crystal	symmetry	method	result
orthorhombic Mg2CdTeSe2	Cmc2_1, orthorhombic	the study of doping limits (r2SCAN+rVV10, against HSE06's band edges)	n-type dopability limit below the conduction-band minimum (CBM) -0.08 eV; lowest Fermi level attainable by p-type doping, referenced to the VBM 0.13 eV; larger of the n-type and p-type doping limits 0.13 eV
monoclinic ZnSnSbAs	Cc, monoclinic	the study of doping limits (r2SCAN+rVV10, against HSE06's band edges)	n-type dopability limit below the conduction-band minimum (CBM) -0.08 eV; lowest Fermi level attainable by p-type doping, referenced to the VBM -0.40 eV
monoclinic BaTeSe	Cc, monoclinic	the study of doping limits (r2SCAN+rVV10, against HSE06's band edges)	n-type dopability limit below the conduction-band minimum (CBM) 0.37 eV
triclinic LiCu4Mg9BeAl5Te20	P1, triclinic	the study of doping limits (r2SCAN+rVV10, against HSE06's band edges)	n-type dopability limit below the conduction-band minimum (CBM) 1.36 eV; lowest Fermi level attainable by p-type doping, referenced to the VBM 0.66 eV; lower of the two doping limits, each measured into the gap from its band edge 0.66 eV
monoclinic W3Te2S4	C2/c, monoclinic	the study of doping limits (r2SCAN+rVV10, against HSE06's band edges)	n-type dopability limit below the conduction-band minimum (CBM) -0.93 eV
tetragonal zinc cyanamide	I-42d, tetragonal	the study of doping limits (r2SCAN, against HSE06's band edges)	n-type dopability limit below the conduction-band minimum (CBM) 0.80 eV; lowest Fermi level attainable by p-type doping, referenced to the VBM 1.21 eV; larger of the n-type and p-type doping limits 1.21 eV
hexagonal MgMoN2 (magnesium molybdenum nitride)	P6_3/mmc, hexagonal	the study of doping limits (r2SCAN, against HSE06's band edges)	n-type dopability limit below the conduction-band minimum (CBM) -0.33 eV; lowest Fermi level attainable by p-type doping, referenced to the VBM -1.79 eV; lower of the two doping limits, each measured into the gap from its band edge -1.79 eV
rhombohedral HgGaSbTe	R3m, rhombohedral	the study of doping limits (r2SCAN+rVV10, against HSE06's band edges)	n-type dopability limit below the conduction-band minimum (CBM) -0.34 eV; lowest Fermi level attainable by p-type doping, referenced to the VBM 0.17 eV; lower of the two doping limits, each measured into the gap from its band edge -0.34 eV
Ca2Sb	I4/mmm	the study of doping limits (r2SCAN+rVV10, against HSE06's band edges)	n-type dopability limit below the conduction-band minimum (CBM) -0.67 eV
K6TaNb5O18	Pmm2	the study of doping limits (r2SCAN, against HSE06's band edges)	n-type dopability limit below the conduction-band minimum (CBM) -1.29 eV
orthorhombic Ba2Ti3O8 (barium titanium oxide)	Pmmn, orthorhombic	the study of doping limits (r2SCAN, against HSE06's band edges)	n-type dopability limit below the conduction-band minimum (CBM) -0.38 eV
monoclinic NaSrSiTe3	C2/m, monoclinic	the study of doping limits (r2SCAN, against HSE06's band edges)	n-type dopability limit below the conduction-band minimum (CBM) 1.19 eV
orthorhombic cesium stannate	Cmcm, orthorhombic	the study of doping limits (r2SCAN, against HSE06's band edges)	n-type dopability limit below the conduction-band minimum (CBM) 0.19 eV
2H-silicon carbide	P6_3mc, hexagonal	the study of doping limits (r2SCAN, against HSE06's band edges)	n-type dopability limit below the conduction-band minimum (CBM) -1.14 eV; lowest Fermi level attainable by p-type doping, referenced to the VBM -0.79 eV
orthorhombic Cs4TiSiAs4	I222, orthorhombic	the study of doping limits (r2SCAN+rVV10, against HSE06's band edges)	n-type dopability limit below the conduction-band minimum (CBM) -0.28 eV
orthorhombic Sr3PdO4 (strontium palladium oxide)	Pmmm, orthorhombic	the study of doping limits (r2SCAN, against HSE06's band edges)	n-type dopability limit below the conduction-band minimum (CBM) 0.06 eV
tetragonal NaAlSe2 (sodium aluminum selenide)	I4/mcm, tetragonal	the study of doping limits (r2SCAN+rVV10, against HSE06's band edges)	n-type dopability limit below the conduction-band minimum (CBM) 1.26 eV
monoclinic Tl9GaTi3O12 (thallium gallium titanium oxide)	Pm, monoclinic	the study of doping limits (r2SCAN, against HSE06's band edges)	n-type dopability limit below the conduction-band minimum (CBM) 0.88 eV
AsP6	P2	the study of doping limits (r2SCAN+rVV10, against HSE06's band edges)	n-type dopability limit below the conduction-band minimum (CBM) -0.18 eV
anti-Ruddlesden–Popper Ca4Bi2O	-	the study of doping limits (r2SCAN+rVV10, against HSE06's band edges)	n-type dopability limit below the conduction-band minimum (CBM) -0.44 eV; lowest Fermi level attainable by p-type doping, referenced to the VBM -0.76 eV
hexagonal Sr10V6O25 (strontium vanadium oxide)	P-6, hexagonal	the study of doping limits (r2SCAN, against HSE06's band edges)	n-type dopability limit below the conduction-band minimum (CBM) 0.72 eV
TlGaI4	P21/c	the study of doping limits (r2SCAN+rVV10, against HSE06's band edges)	n-type dopability limit below the conduction-band minimum (CBM) 1.26 eV
Li8Ge2TeSe7	P21/m	the study of doping limits (r2SCAN+rVV10, against HSE06's band edges)	n-type dopability limit below the conduction-band minimum (CBM) 0.58 eV; lowest Fermi level attainable by p-type doping, referenced to the VBM 0.97 eV; lower of the two doping limits, each measured into the gap from its band edge 0.58 eV
zinc-blende ZnS	-	the study of doping limits (r2SCAN, against HSE06's band edges)	n-type dopability limit below the conduction-band minimum (CBM) 0.12 eV; lowest Fermi level attainable by p-type doping, referenced to the VBM -0.36 eV
LiMg14InSeS15	Cm	the study of doping limits (r2SCAN, against HSE06's band edges)	n-type dopability limit below the conduction-band minimum (CBM) 0.98 eV; lowest Fermi level attainable by p-type doping, referenced to the VBM 1.50 eV; lower of the two doping limits, each measured into the gap from its band edge 0.98 eV
YZnAsO	P63mc	the study of doping limits (r2SCAN+rVV10, against HSE06's band edges)	n-type dopability limit below the conduction-band minimum (CBM) 0.77 eV; lowest Fermi level attainable by p-type doping, referenced to the VBM -0.49 eV
monoclinic K2CuGaS3 (potassium copper gallium sulfide)	C2/m, monoclinic	the study of doping limits (r2SCAN, against HSE06's band edges)	n-type dopability limit below the conduction-band minimum (CBM) 1.84 eV
tetragonal Cs4SrHgF8 (cesium strontium mercury fluoride)	P4/mbm, tetragonal	the study of doping limits (r2SCAN, against HSE06's band edges)	n-type dopability limit below the conduction-band minimum (CBM) 1.36 eV
cubic Zn3W3O8 (zinc tungsten oxide)	P2_13, cubic	the study of doping limits (r2SCAN, against HSE06's band edges)	n-type dopability limit below the conduction-band minimum (CBM) 0.80 eV; lowest Fermi level attainable by p-type doping, referenced to the VBM -1.11 eV
epsilon-InSe	P-6m2	the study of doping limits (r2SCAN+rVV10, against HSE06's band edges)	n-type dopability limit below the conduction-band minimum (CBM) -0.83 eV; lowest Fermi level attainable by p-type doping, referenced to the VBM -0.39 eV
monoclinic La2(CN2)3	C2/m, monoclinic	the study of doping limits (r2SCAN, against HSE06's band edges)	n-type dopability limit below the conduction-band minimum (CBM) -0.10 eV; lowest Fermi level attainable by p-type doping, referenced to the VBM 1.72 eV; larger of the n-type and p-type doping limits 1.72 eV
monoclinic AgCdAlTe3 (silver cadmium aluminum telluride)	Cm, monoclinic	the study of doping limits (r2SCAN+rVV10, against HSE06's band edges)	n-type dopability limit below the conduction-band minimum (CBM) 0.61 eV; lowest Fermi level attainable by p-type doping, referenced to the VBM 0.02 eV